Simulation summary

formula	space group	functional	result	lab value
BeP2O6	I-42d, tetragonal	PBE	calculated band gap 6.05 eV	-
TaCs2OI5	I4mm, tetragonal	r²SCAN+rVV10	hole mass in the heaviest direction 1.80 mₑ; density-of-states mass of the holes 2.22 mₑ; holes' distance to the next band at their edge 0.00 eV; holes' least distance to the next band, among the states near their edge 0.00 eV	-
VMg2Cl6	P-31m, trigonal	r²SCAN+U+rVV10	density 2.63 g/cm³; energy above competing phases 0 meV/atom	-
Mn2O3	C2/c, monoclinic	r²SCAN+U	density 5.05 g/cm³	Mn2O3 (phase not stated): density 4.9 g/cm³
PdLa2H3O2	C2/m, monoclinic	HSE06	calculated band gap 0.28 eV	-
Na4Ag2S3	C2	r2SCAN	formation energy -0.93 eV/atom	-
Ba3C2N4Te	P-3m1, trigonal	HSE06	calculated band gap 2.39 eV	-
Cs3FeO3	P21/m	r²SCAN+rVV10	formation energy -1.56 eV/atom	-
Be3Ni2Nb	Pmn21, orthorhombic	r2SCAN	density 6.40 g/cm³; cohesive energy 4.83 eV/atom; states at Fermi level 0.457 per eV per atom	-
TcNbO4Cl4	Amm2, orthorhombic	r²SCAN+rVV10	density 3.18 g/cm³; energy above competing phases 57 meV/atom; cohesive energy 4.59 eV/atom	-
ThNdGeP	I41md, tetragonal	r²SCAN+rVV10	formation energy -1.36 eV/atom	-
LiRuWO6	R3	r2SCAN	magnetic moment 0.00 μB/atom	-
SnKI3	Pnma, orthorhombic	HSE06	calculated band gap 1.49 eV	-
TaBiRa2O6	R-3, rhombohedral	HSE06	calculated band gap 3.79 eV	-
HfK2Br6	I4/m, tetragonal	r²SCAN+rVV10	density 4.29 g/cm³; energy above competing phases 6 meV/atom; cohesive energy 3.76 eV/atom	-
TaLuPb2O6	Fm-3m, cubic	r2SCAN	magnetic moment 0.00 μB/atom	-